We ran WC on an AgCuAl(0 0 1) slab [P21/m] (film 8.2 angstroms in thickness) and found that its work function φ is 3.91 eV.